Formula  Symmetry  Method  Remark  Result
tetragonal Pb3CGe2  P-4m2, #115  r2SCAN-L  doubtful: it includes the strain energy of another functional's geometry  formation energy 0.72 eV per atom
tetragonal Cu2AgAsSe4  P-42m, #111  r2SCAN  doubtful: it relaxed to a cell whose proportions differ from the given one's by over 8%  R at 589 nm 39.23 %; n(589 nm) 2.670; optical extinction coefficient at a wavelength of 589 nm 2.026; n(193 nm) 2.006; optical extinction coefficient at a wavelength of 193 nm 1.923